Calculated properties

According to r2SCAN, TaTiRu2 [Pmma] (1/1 superlattice) has a mean distance from Ti to its 14 nearest neighbours of 2.892 Å.